When interstitial H in amorphous In-Hf oxide (In:Hf = 5:1) (155-atom sample no. 4) is calculated with r²SCAN + transition-state theory (remark: a learned potential made the glass; not checked against measurements), the DH/DD at 100 °C is 2.8, the DH/DD at 200 °C is 2.1, the DH/DD at 300 °C is 1.7 and the DH/DD at 400 °C is 1.6. When hydrogen interstitial (H_i) in a-In-Ga-Zn-O with In:Ga:Zn = 5:1:6 (model 6 (162 atoms/cell)) is calculated with r²SCAN + transition-state theory (remark: a learned potential made the glass; not checked against measurements), the DH/DD at 100 °C is 1.8.